Simulation summary

We ran r²SCAN on the Hf vacancy on Hf/Si-terminated FeB-type HfSi(001) (ideal cut, lowest-energy termination) (remark: this method missed its lab check on pure metals' adatoms; uses lower magnetic states in which it wasn't relaxed; this ideal face wouldn't be stable in equilibrium) and found that its energy barrier to migration parallel to [010] is 1.91 eV and its Q<sub>∥</sub> (E<sub>f</sub> + E<sub>m</sub>) for diffusion parallel to [010], stoichiometric crystal at 300 °C is 2.62 eV. We ran LDA on ZrO<sub>2</sub>:Y (6.25 cat%) in the monoclinic P21/c phase with compensating V_O on 1.56% of sites (epitaxial constraint: polar phase (111), biaxial strain +1%, orientation of lowest energy for this phase, 1 SQS, Zr<sub>30</sub>Y<sub>2</sub>O<sub>63</sub>) (remark: not checked against measurements) and found that its calculated VBM–CBM gap (counting any defect levels) is 3.5 eV. When shear displacement of 1/3[-1-123] across the (11-22) slip plane in Cd (P6<sub>3</sub>/mmc, hexagonal) is calculated with r²SCAN (remark: not checked against measurements), the γ<sub>us</sub> (normal relaxation only) is 427 mJ/m², the fractional slip displacement at the energy maximum, relaxed only along the plane normal is 0.71 and the maximum restoring stress, relaxation along the plane normal only is 4.86 GPa. We ran r2SCAN+rVV10//rev-vdW-DF2 on the reaction Al(N(CH3)2)(EtCp)* → Al(EtCp)* + N(CH3)2* on Al/Ni-terminated NiAl(110) (remark: this method puts whole depositions too far uphill) and found that its ΔE of reaction with adsorbates at infinite separation is 0.34 eV. We ran ωB97M-V/SMD//B3LYP-D4 with no outer waters on [TiOCl<sub>2</sub>(H<sub>2</sub>O)<sub>3</sub>]⁰(aq) (distorted octahedral coordination, spin singlet) (remark: a structure keeps a stray imaginary mode) and found that its lowest Ti–Cl Wiberg bond index is 0.70, its highest titanium–chlorine Wiberg bond order is 0.72, its Ti–oxo bond order (Wiberg) is 2.00, its minimum titanium–water Wiberg bond index is 0.13 and its highest Wiberg bond index (WBI) between Ti and a coordinated water molecule is 0.33. When a parallel bilayer of WSi2N4 on MoSi2N4 midway between AbBcBbA BcCaCcB and AbBcBbA CaAbAaC stacking (stacking listed bottom to top, anions in uppercase, layers strained to a common in-plane lattice constant) is calculated with r2SCAN+rVV10 (remark: not checked against measurements), the energy relative to AbBcBbA BcCaCcB stacking is 12.58 meV per unit cell, the d<sub>int</sub> (distance between the layers' facing atomic planes) is 3.076 Å and the dipole potential step (upper vacuum relative to lower vacuum) is 1.2 mV. When the gas-phase oxidative addition Rh(EtCp)(CO) + SiH4 → RhH(EtCp)(SiH3)(CO) is calculated with r2SCAN-D4//ωB97X-D3(BJ) (remark: the same calculation in ωB97M-V missed its lab check on transition metals' reaction enthalpies), the heat of reaction ΔH at 298 K is -219.3 kJ mol⁻¹. When the gas-phase dissociative electron attachment e⁻ + Zr(OtBu) → Zr⁻ + OtBu is calculated with ωB97M-V//ωB97X-D3(BJ) (remark: not checked against measurements; an atom's spin-orbit lowering may be too small), the thermodynamic threshold energy at 0 K is 4.59 eV. We ran optB86b-vdW on r2SCAN geometries on a Nb<sub>Mo</sub> center in Mo (Im-3m, cubic) (remark: not checked against measurements) and found that its dissolution energy of Nb, referenced to bulk Nb is -0.37 eV. We ran r²SCAN on interstitial O in amorphous InGaZnO4 (at a site where it rests at charge 0 as a peroxide ion, with O bonded to Ga at 1.94 Å, Ga at 2.32 Å, and O bonded to Ga at 1.89 Å, Zn at 2.27 Å, Zn at 2.36 Å, Fermi level at the conduction band minimum, against ½O2) (remark: a learned potential made the glass; not checked against measurements, and a related check on crystals missed; a single hole may be bound too weakly; one site in one model) and found that its E<sub>f</sub> (q = -1) is 0.30 eV. We ran rev-vdW-DF2 on the reaction Ru(EtCp)(dmpd)* → Ru(cyclo[C(CHCH3)CHCHCHCH])(dmpd)* + H* on Ru(0001) precovered with 0.6 (EtCp) per nm² (1.59 nm² cell, dmpd: 2,4-dimethylpentadienyl) and found that its length of the breaking C-H bond in the transition state is 1.42 Å, its ν<sub>imag</sub> of the transition state (magnitude, slab frozen) is 791 1/cm, its q<sub>Bader</sub>(ads) at the TS is -0.15 e and its ZPE difference between transition state and initial state is -0.15 eV. When the reaction OH* + EtSH → SEt* + H2O (EtSH = ethanethiol) on OH-terminated amorphous Al<sub>2</sub>O<sub>3</sub> (7.2 OH nm⁻²) (1.11 nm² periodic slab, gas held at 10 Pa) is calculated with transition-state theory on optB88-vdW//r2SCAN+rVV10 (remark: r2SCAN+rVV10 missed its lab check on sticking probabilities; an unconfirmed saddle; one patch of a glass that a learned potential made; other bonds change too; the slab has a lower form; with estimated vibrations), the log k (base 10, k in s⁻¹) for the surface reaction from the adsorbed state at 250 °C is 4.9. We ran r²SCAN on wurtzite Al0.67Sc0.33N with Zn on 2.08% of the cation sites and Hf on 2.08% of the cation sites (stress-free, one quasi-random Al30Sc16HfZnN48 cell) (remark: not checked against measurements) and found that its cell length a is 3.279 Å and its c-axis lattice parameter is 5.016 Å. We ran r2SCAN-D4//ωB97X-D3(BJ) on the I⁻ + TiCl⁺ ion-pair channel of gas-phase TiClI under electron impact (remark: not checked against measurements) and found that its thermodynamic threshold energy at 0 K is 7.74 eV. When a C<sub>O</sub> center in β-Ga<sub>2</sub>O<sub>3</sub> (O site, CN = 4 (Ga), d<sub>avg</sub> = 2.01 Å, M = 1 μB (q = -1), 0 μB (q = -2), metastable at q = -1) is calculated with HSE06 + one-dimensional multiphonon theory (remark: other routes probably dominate; such values missed their lab check badly, and real capture can be far faster), the electron-capture cross section of the -1 charge state at room temperature, direct multiphonon process is 7.7e-21 cm², the electron-capture cross section of the -1 charge state at 150 K, direct multiphonon process is 3.2e-21 cm², the electron-capture cross section of the -1 charge state at 450 K, direct multiphonon process is 1.1e-20 cm², the direct multiphonon electron capture coefficient at room temperature for the defect in charge state -1 is 1.7e-13 cm³/s and the activation energy of the electron capture cross-section near 300 K, charge state -1 is 0.02 eV. We ran DLPNO-CCSD(T)/CBS//B3LYP-D4 plus ωB97M-V/SMD solvation on the aqueous cleavage of the B-O bond of [B(OH)F2-OSiH3]⁻ (a cluster model of borosilicate glass) by HF (explicit solvation by 3 extra waters, 1 molar etchant, dissociative channel) (remark: this method missed its lab check; the change with temperature is unreliable; rough, as its top isn't a saddle) and found that its decadic logarithm of the Eyring–Polanyi rate per bond in s⁻¹ at 80 °C with etchant at 1 mol dm⁻³ is 0.5. When a Si atom (bonded to 2 O at 1.61 to 1.63 Å and 2 Si at 2.32 to 2.35 Å; 2.3 Å from the defect's centre; 1.3 Å into the Si from the interface) at a regular Si-Si bond with added H (charge 0; spin moment 1 μB; 1.8 Å into the Si from the interface) in a stack of SiO2 on Si(001) (model 2) is calculated with PBEsol ΔSCF on HSE06 geometries (remark: atoms' shifts narrowly missed their lab check; one small model of the interface; the mean of any spin-split line; atoms move off their sites; the passivant doesn't stay bonded at the defect; the named bond stays whole, and another breaks; the frozen core made Si's shifts 12% too large in test molecules), the Si 2p core-level shift relative to the mean binding energy inside defect-free Si is 1.37 eV. When the aqueous cleavage of the Ge-O bond of Ge(GeH3)3-OH (a cluster model of germanium) by HF (3 further explicit waters, etchant at 1 mol/L, direct path with no adduct) is calculated with r2SCAN-D4/SMD//B3LYP-D4 (remark: this method missed its lab check), the complexation free energy at 25 °C (reactant complex minus separated reactants) is 9.9 kJ mol⁻¹, the Gibbs energy at 25 °C of the activated complex (formation of Ge–F, rupture of Ge–O, 4 hydrogen transfers) taking the separated reactants as zero is 65.4 kJ mol⁻¹ and the product-complex free energy at 25 °C, referenced to the free reactants is 12.6 kJ mol⁻¹. We ran HSE06 on a V<sub>O</sub> center in hexagonal La<sub>2</sub>O<sub>3</sub> (charge +1, spin 1/2, on the O site with 6 La at a mean 2.73 Å, about D3d symmetry, nucleus: La with 6 O at 2.30 to 2.72 Å, with the most spin, mean of 6 alike) (remark: the isotropic part lacks core polarization) and found that its smallest-magnitude principal value of the ¹³⁹La hyperfine tensor is 102 MHz, its principal ¹³⁹La hyperfine coupling of second-largest magnitude is 103 MHz and its principal ¹³⁹La hyperfine coupling of largest magnitude is 167 MHz. When a C3≡Si• dangling bond near the Al<sub>2</sub>O<sub>3</sub>/4H-SiC(0001) interface (0.9 Å into the 4H-SiC from interface 1, the Si face, (0001), of 4H-SiC against Al2O3, total charge +1, reaction: Si-H + H on an anion → bare Si + H2) is calculated with HISS (remark: one path at one site in one model; the H2 is bound to the site; the same calculation in HSE06 missed its lab check), the energy of the initial state relative to the neutral dangling bond alone, H2 in the gas and a hole at the valence edge of 4H-SiC is -3.14 eV. We ran r²SCAN on an In atom (bonded to 5 O at 2.07 to 2.20 Å) (the lower in coupling of 2 such) in amorphous In-Ga-Zn-O (In:Ga:Zn = 2:1:3) (undefected host, quenched structure no. 2) (remark: such values missed their lab check, which had only other elements; a learned potential made the glass) and found that its ¹¹⁵In quadrupolar coupling constant C_Q is -83 MHz and its quadrupolar asymmetry parameter η<sub>Q</sub> is 0.43. When the reaction Ir(Cp)* + H* → Ir* + CpH* on Al/Ir-terminated IrAl(110) is calculated with r2SCAN+rVV10//rev-vdW-DF2 (remark: the same calculation in rev-vdW-DF2 missed its lab check; only an estimate, as no saddle converged), the E<sub>TS</sub> − E<sub>IS</sub>, with the reactants adsorbed separately as the initial state is 2.97 eV. We ran RPBE-D3//r2SCAN+rVV10 on tricarbonyl(2,3-dimethylbutadiene)ruthenium adsorbed on diamond(100)-(2×1), with one H on each dimer atom (molecularly adsorbed at 0.99 per nm²) (remark: not checked against measurements) and found that its energy of adsorption, negative when adsorption is favorable is -0.52 eV. We ran LAK + Landauer transport on tungsten at a coherent Σ3 (111)[1-10] twin boundary in face-centered cubic copper (substitutional (Cu replaced), solute loading 6.02 atoms per nm²) (remark: the same calculation in r2SCAN missed its lab check on pure metals' clean boundaries; the solute hardly binds there; the solute's site lies off the boundary plane; may not be converged) and found that its excess specific resistance relative to the clean boundary is 1.31 fΩ m², its resistance-area product is 1.34 fΩ m², its mean reflection coefficient for electrons is 59.9 % and its area-normalized Landauer conductance is 0.4480 ×10¹⁵ S/m².